Simulation summary

ordered Mg₁.₅Zn₀.₅Au (space group P4/mmm) was studied in SevenNet-0 (machine-learned potential), where its E_f equals -0.46 eV/atom.
Within MS-B86bl, ZrOs3B2 (space group P6/mmm) is found to have a density of states N(E) averaged over approximately EF ± 0.4 eV of 0.606 states/eV per atom.
Within r²SCAN+rVV10, the point defect Fe_Ni in NiRh₅Ta₂ (space group Pbam) (1 in every 4 substituted) is found to have a density of states N(E) averaged over approximately EF ± 0.4 eV of 0.571 states/eV per atom, a degree of spin polarisation around EF of 3.93 % and a largest local spin magnetic moment μ_spin of 2.838 μB.
Within HSE06 hybrid DFT, the point defect Ta_Nb in NbZrHf₂N₄ (space group Pmm2) (1 in every 4 substituted) is found to have a density of states N(E) averaged over approximately EF ± 0.4 eV of 0.270 states/eV per atom.